r2SCAN on r2SCAN+rVV10 geometries run on (101) surface of α-cristobalite SiO₂ with a single-silanol density of 4.9 nm⁻², surface O atom (bonded to Si, and to Ir of the adsorbate; accepting an H bond from O; 0.5 Å below the adsorbate-free surface's top heavy atom) beside the adsorbed product of the step O-H* + Ir(EtCp)(cod) → O-Ir(cod)* + EtCpH (cod = 1,5-cyclooctadiene), θ = 0.61 nm⁻² (remark: the product may have lower forms) finished: net Bader charge of the oxygen atom in the ground state = -1.45 e, final-state partial charge on O from Bader analysis, including the charge of the core hole = -0.85 e
optB88-vdW//r2SCAN+rVV10 run on bare W(110), reaction MoCl5 → MoCl4* + Cl* at a full inhibitor layer of 1,3-diisopropylimidazol-2-ylidene (bound by IiPr → C9H15N2* + ½ H2; 1.3 per nm²), 1.48 nm² cell (remark: not checked against measurements; an unconfirmed saddle; the inhibitors move aside, over an unknown barrier) finished: saddle-point energy relative to the isolated reactants = -5.57 eV, activation barrier relative to the adsorbed state = 0.11 eV, ΔETS, inhibited minus uninhibited surface, each at its best site = 0.43 eV
r2SCAN + Boltzmann transport with electron-phonon scattering run on MoPt2-type VNi₂, c > b > a (remark: this method missed its lab check on Hall coefficients for a constant mean free path; so anisotropic that a polycrystal's value can lie far from the mean) finished: low-field ordinary Hall constant at 295 K for a field applied along the a direction (positive if hole-like) = 1.39 ×10⁻¹⁰ m³/C, low-field Hall coefficient R0 for H ∥ b at T = 295 K = 0.715 ×10⁻¹⁰ m³/C, normal Hall coefficient at 295 K in a weak magnetic field parallel to c (negative for n-type conduction) = 1.85 ×10⁻¹⁰ m³/C, ordinary Hall coefficient R0 in the weak-field limit at 295 K, averaged over directions (negative for electron-like carriers) = 1.32 ×10⁻¹⁰ m³/C, lattice-scattering-limited Hall mobility at 295 K based on averages over directions = 9.1 cm²/(V s)
DD-r2SCAN run on monoclinic HfO₂ (P2₁/c), Ir dopant on a Hf site, M_tot = 0 μ_B at q = -1, M_tot = 1 μ_B at q = -2 (remark: a lower electronic state was found; one charge is never the lowest (negative U); such values missed their lab check) finished: vertical photoionization energy for electron emission from charge state -2 = 4.80 eV
optB88-vdW//r2SCAN+rVV10 run on amorphous Si₃N₄, surface groups: 4.3 NH₂/nm² + 4.3 NH/nm², reaction NH2* + PhCOOH → C7H5O2* + NH3 (PhCOOH = benzoic acid), cell footprint 1.16 nm² (remark: not checked against measurements; its edge-sharing tetrahedra may be unusually reactive; one patch of a glass that a learned potential made; the slab has a lower form) finished: energy change of reaction from isolated reactants to adsorbed products = -1.09 eV, ΔE_rxn (separated reactants → separated products) = -0.74 eV, energy cost of desorbing the volatile by-product = 0.35 eV
DD-r2SCAN run on Si, Ru in an interstitial position, most stable configuration of each charge state (remark: the spin is unsure) finished: ΔV_rel (q = +1, EF = EV) = 2.4 Å³, charge-state +1 relaxation volume, Fermi level pinned to the conduction band edge = -0.4 Å³, minimum dE_f/dε over defect orientations for biaxial tensile strain in the (001) plane, q = +1, EF at the VBM = -38 meV/%, max. slope of formation energy vs. (001) biaxial tensile strain across orientational variants of the defect, q = +1, EF = VBM = 21 meV/%, dE_f/dε for uniaxial stress ∥ [110] (ε > 0 in tension, q = +1, EF = E_VBM, min. over orientations) = -18 meV/%, upper limit over orientations of the formation energy vs. tensile strain slope, uniaxial stress along [110], charge +1, Fermi energy at the valence band edge = 10 meV/%
DFT-PBEsol run on TiO₂ (rutile), epitaxial (001) film with 50% of the strain needed to match RhO₂, P42/mnm symmetry (remark: not checked against measurements) finished: lowest optical phonon frequency ω(Γ) for the 24-atom cell with no LO-TO correction = 40 cm^-1, maximum optical phonon frequency at Γ (24-atom cell, LO–TO splitting neglected) = 819 cm^-1
DFT-r2SCAN run on amorphous In-Ga-Zn oxide (In:Ga:Zn = 1:1:4), O atom (bonded to 3 In and 1 Zn; 3.82 Å from the defect) at interstitial H (charge +1; as a hydroxyl; nearest metals Zn at 2.5 Å, Zn at 2.5 Å, In at 2.6 Å, Zn at 2.7 Å and In at 2.7 Å) (remark: such values missed their lab check; a learned potential made the glass; includes a lasting rearrangement of the glass) finished: C_Q(¹⁷O) = 2.52 MHz, EFG tensor asymmetry = 0.41
rev-vdW-DF2 run on surface-bound C₂H₂ on PtSi (011) in the b < a < c axis setting, Si-terminated finished: minimum bond length from adsorbed-species carbon to surface silicon = 1.91 Å, d_C–H of the adsorbed species = 1.10 Å, d_C–C of the adsorbed species = 1.36 Å
r2SCAN-D4/SMD//B3LYP-D4 with no outer waters and a literature proton hydration energy run on aqueous half-reaction [Cu(C3H2O4)(H2O)3] + e⁻ ⇌ [Cu(C3H2O4)(H2O)2]⁻ + H2O, ligand, in any protonation state: malonate (remark: the same calculation in ωB97M-V/SMD missed its lab check; the method's mean absolute error on like measurements is 0.26 V) finished: E° vs SHE = -0.37 V
RPBE run on lone Mo adatom on the Ag-alloyed Co(0001) surface, with Ag in 25% of top-layer sites (remark: not checked against measurements; functionals disagree on its spin; the added element's arrangement is assumed) finished: surface migration energy by the hopping mechanism, easiest direction = 1.223 eV, surface exchange barrier = 0.975 eV
HSE06 + Boltzmann transport with a constant mean free path run on Ni-In compound Ni₁₃In₉ (C2/m), r2SCAN-relaxed structure, b < c < a (remark: not checked against measurements) finished: orbital MR (B ⊥ I, Bλ = 100 T nm, three-axis average) = 4.5 %, orbital MR (B ⊥ I, Bλ = 1000 T nm, three-axis average) = 87 %, orbital LMR at B × MFP = 100 T nm (mean of three axes) = 2.4 %, orbital LMR at B × MFP = 1000 T nm (mean of three axes) = 35 %
optB88-vdW//rev-vdW-DF2 run on elementary step AlH(CH₃)I* → AlHI* + CH₃* on θ-CuAl₂(001) with Al termination (remark: the same calculation in rev-vdW-DF2 missed its lab check) finished: activation barrier relative to the adsorbed reactant = 0.61 eV, apparent activation energy relative to the gas-phase reactant = -1.30 eV
DD-RSH-CAM run on MgO (Fm-3m), interstitial Ni (remark: a lower state may be missing; a further charge may be stable; the carriers may be the host's own; a charge may not be stable; this method missed its lab check) finished: upper limit of the stable charge-state range = 4 e
RPBE run on Al_Ir at the asymmetric Σ75 (3 4̄ 0)/(2 1̄1 10) GB (θ = 52.2°) in CsCl-structured IrAl, lowest-energy candidate structure, antisites per unit area: 2.98 nm⁻² (remark: not checked against measurements; a lower structure may exist) finished: ⟨E_seg⟩ per antisite atom (bulk IrAl substitutional reference, negative if bound) = -2.23 eV
DFT-r2SCAN run on 4H-SiC, B–O defect pair (B_C–Oᵢ), 4H polytype, charge -1, Cs symmetry, local vibrational mode: the highest of 2, shared by the defect's O and B finished: harmonic vibrational frequency = 1267 cm^-1, harmonic vibrational frequency with the defect's ¹¹B replaced by ¹⁰B = 1285 cm^-1, ω_harm (¹⁶O→¹⁸O at defect O) = 1223 cm^-1, harmonic frequency with one ²⁸Si atom 1.58 Å from the defect's O replaced by ³⁰Si = 1264 cm^-1
DFT-r2SCAN run on amorphous In-Ga-Zn-O (In:Ga:Zn = 1:2:1), In atom (bonded to 5 O at 2.09 to 2.30 Å), defect-free quenched configuration #1 (remark: such values missed their lab check, which had only other elements; a learned potential made the glass) finished: C_Q (e²qQ/h) of ¹¹⁵In = -215 MHz, EFG tensor asymmetry = 0.42
r2SCAN + transition-state theory with r2SCAN vibrations run on Ru-Al compound RuAl (Pm3̄m), Al-rich by 0.2 at.% (remark: this method missed its lab check on diffusion in compounds; uses lower magnetic states in which it wasn't relaxed; a lower path may exist) finished: Arrhenius activation energy of the mass-transport diffusion coefficient of complete formula units (not a tracer coefficient) at 300 °C = 3.23 eV, log10[Df.u. (cm² s⁻¹)] for net mass transport of complete formula units, not tracer diffusion, at 100 °C = -48.5, log10[Df.u. (cm² s⁻¹)] for net mass transport of complete formula units, not tracer diffusion, at 300 °C = -33.3, log10[Df.u. (cm² s⁻¹)] for net mass transport of complete formula units, not tracer diffusion, at 400 °C = -29.1, frequency factor D0 for net diffusion of complete formula units, not tracer diffusion = 1e-05 cm²/s, activation volume for net-transport (non-tracer) diffusion of whole formula units = 1.05 atomic volumes
LAK ΔSCF on r2SCAN geometries run on amorphous In-Ga oxide (In:Ga = 1:5), Ga atom (neighbours O at 1.86, 1.89, 1.98 and 2.03 Å; H at 1.69 Å; nearest metal Ga at 2.96 Å; 1.69 Å from the defect) at an O vacancy holding one H (charge +1; as H on metal; the missing O was bonded to 1 In and 3 Ga; nearest metals Ga at 2.0 Å, In at 2.3 Å, Ga at 2.4 Å, Ga at 2.9 Å and In at 3.6 Å) (remark: not checked against measurements; a learned potential made the glass; without the cell's charged background, about 0.2 eV higher per unit of positive charge) finished: XPS chemical shift ΔEb of the Ga 2p level relative to its mean in the defect-free film = -0.09 eV
DFT-r2SCAN run on amorphous In-Ga-Zn oxide (In:Ga:Zn = 4:1:1), Zn atom (bonded to 4 O; 3.97 Å from the defect) at an O vacancy (charge +2; the missing O was bonded to 1 In, 1 Ga and 2 Zn; nearest metals In at 2.3 Å, Zn at 2.4 Å, Zn at 2.5 Å, Ga at 3.1 Å and Zn at 3.2 Å) (remark: such values missed their lab check; a learned potential made the glass; includes a lasting rearrangement of the glass) finished: C_Q (e²qQ/h) of ⁶⁷Zn = 14.6 MHz, EFG tensor asymmetry = 0.35
DFT-HSE06 run on polar o-ZrO₂ co-doped on the cation sublattice with In (6.25%) and Nb (6.25%), cell and ions relaxed to zero stress, single Zr₂₈In₂Nb₂O₆₄ SQS cell, single-domain state, 1 along the long axis, 3 along P measured from the fluorite phase (remark: not checked against measurements) finished: piezoelectric charge coefficient (d33) = -1.7 pm/V, piezoelectric charge coefficient (d31) = -7.2 pm/V, piezoelectric charge coefficient (d32) = -2.2 pm/V, piezoelectric charge coefficient (d15) = -5.2 pm/V, piezoelectric charge coefficient (d24) = 7.7 pm/V, d33,f (clamped film, along c) = -4.01 pm/V
r2SCAN+rVV10//rev-vdW-DF2 run on reaction CoCp2* → Co(Cp)* + (Cp)* on Al/Co-terminated CoAl(110) (remark: the same calculation in rev-vdW-DF2 missed its lab check; the program warned about an electronic state; the saddle has no imaginary mode on a rigid slab; the energy of spin polarization is rev-vdW-DF2's; DFT didn't follow the whole path; the slab's lower magnetic state isn't used) finished: activation barrier relative to the adsorbed reactant = 0.97 eV
transition-state theory on r2SCAN+rVV10 run on amorphous Al₂O₃ surface bearing 7.2 OH groups per nm², reaction C3H9Si* + H2O → C3H10OSi + H* at a full inhibitor layer of (dimethylamino)trimethylsilane (bound by SiMe3(NMe2) + H* → SiC3H9* + C2H7N; 2.7 per nm²), 1.11 nm² surface unit cell, gas-phase pressure of 10 Pa (remark: this method missed its lab check on layers' densities and losses; a higher saddle may lie on the way; a lower path may exist; one patch of a glass that a learned potential made; the slab has a lower form; with estimated vibrations) finished: log10 of the prefactor of the reaction from the adsorbed state in s⁻¹ at 250 °C = 12.6, common logarithm of the forward reaction rate coefficient (per second, from the adsorbed state) at 250 °C = -4.1
r2SCAN-D4//ωB97X-D3(BJ) run on gaseous Nb(NtBu)Cl, name: (tert-butylimido)chloroniobium (remark: not checked against measurements; a ground state's spin is unsure) finished: EA (adiabatic) = 1.42 eV, vertical detachment energy (VDE) of the anion = 1.78 eV